Compound; Case; Theory; Remark; C 1s BE (vs. E_vac of the adsorbate-free surface, one-point calibration to experiment) [eV]
α-Al2O3 (0001) (hydroxylated, bridging OH: 15.3 nm⁻²); "C atom (in a molecule with no bond to the surface; bonded to N and 3 C; one of 2 alike) of intact adsorbed W(NtBu)2(NMe2)2, coverage 0.73 per nm²"; PBEsol ΔSCF on r²SCAN+rVV10 geometries; its lab check passed, but had no case like this; 290.42
silanol-terminated SiO2 (α-cristobalite, (101) face) with 4.9 single ≡Si–OH sites per nm²; "C atom (in a molecule with no bond to the surface; bonded to 3 H and C; one of 4 alike) of intact adsorbed Ni(acac)2, coverage 0.61 per nm²"; PBEsol ΔSCF on r²SCAN+rVV10 geometries; its lab check passed, but had no case like this; 290.74
clean m-HfO2(-111); "C atom (in C9H21O3Ti; bonded to 3 H and C; one of 6 alike) of the adsorbed product of the step Ti(OiPr)4 → Ti(OiPr)3* + OiPr*, coverage 0.76 per nm²"; PBEsol ΔSCF on r²SCAN+rVV10 geometries; "its lab check passed, but had no case like this; the product may have lower forms"; 290.17